With r2SCAN with the gap of HSE06, with independent particles, we obtain for CsTi2SbO6 (space group P-3, trigonal) an Im(ñ) of the film at 193 nm of 1.20 and a 193 nm refractive index (RI) of the film of 2.11. Calculations on Tl2Ag4La2Y2Te9 (space group C2/m, monoclinic) (temperature: 300) with Boltzmann equation in PET-MAD, on a structure that the potential relaxed and DFT didn't yield a directionally averaged lattice contribution to the thermal conductivity at 300 K (MLFF + BTE) of 0.39 W/(m·K), a MLIP-BTE lattice thermal conductivity κL in the best-conducting direction at 300 K of 0.59 W/(m·K), a smallest eigenvalue of κ_lat (ML potential, phonon BTE, T = 300 K) of 0.28 W/(m·K), a lattice thermal conductivity anisotropy ratio κ_max/κ_min at 300 K (BTE, machine-learned potential) of 2.15, an average lattice thermal conductivity without isotope scattering at 300 K from the Boltzmann transport equation with a machine-learned interatomic potential of 0.39 W/(m·K) and a mean relative phonon linewidth at 300 K (BTE, machine-learning potential) of 5.41 %. With r2SCAN+rVV10, we obtain for the (0001) surface of ZnGaAl2 (space group R-3m) a surface energy of 0.70 J/m2. With r2SCAN, we obtain for Fe3CoNi4 (space group P4/mmm, tetragonal) a magnetic moment per atom of 1.65 Bohr magnetons per atom. Calculations on Ti5HgB8 (space group R-3m) with r2SCAN yield a cell volume per atom of 10.0 Å³/atom. With r2SCAN+rVV10, we obtain for Ni4B9N9Br8 (space group P3m1) a ρ_calc of 3.94 g/cc, a signed distance to the hull of all other phases (positive above) of 14 meV/atom and a cohesive energy (E_coh) of 5.49 eV atom⁻¹. With phonons alone in r2SCAN, at 300 K, we obtain for Mg4RhPd (space group P4/mmm, tetragonal) an electronic mean free path ℓ at T = 300 K from r²SCAN, with any spin–orbit coupling correction included of 20.2 nm and a r2SCAN electron-phonon resistivity at 300 K, SOC-corrected where applicable of 6.99 μΩ·cm. Calculations on Cd2GeSiP4 (space group I-4, tetragonal) with r2SCAN yield a r2SCAN-BTE κl ∥ a at 300 K of 13.32 W/(m·K), a r2SCAN lattice thermal conductivity κL in the b direction at 300 K from the phonon Boltzmann equation of 13.32 W/(m·K), a c-axis κ_lat at 300 K from first-principles Boltzmann transport (r²SCAN) of 12.36 W/(m·K), a Λ50 at 300 K (phonon BTE, r2SCAN) of 501.6 nm, a Tr(κL)/3 of the isotopically pure material at 300 K (BTE, r2SCAN functional) of 13.31 W/(m·K) and a 4-phonon to total scattering rate ratio for heat-carrying modes (phonon BTE, r2SCAN, 300 K) of 9.6 %. Calculations on Ba2Fe2SiO7 (space group Cmm2, orthorhombic) with r2SCAN+U yield a largest local moment of 3.71 μ_B, a magnetization of 0.00 T and an E(lowest non-FM order) − E(FM) of -187 meV per magnetic atom. Calculations on Al8Si (space group I4/mmm, tetragonal) with r2SCAN yield a modulus of elasticity in shear of 37 GPa and an E-modulus of 99 GPa. Calculations on SiB4O8 (space group Cc, monoclinic) with r2SCAN yield a magnetic moment per atom of 0.00 Bohr magnetons per atom. With r2SCAN, we obtain for Ta3W (space group Pm-3n, cubic) a bulk modulus B of 228 GPa.